First-principles data

Q: What does HSE06 give for Li$_{4}$RhAg$_{3}$ in #166?
A: The volume per atom is 14.5 A^3/atom.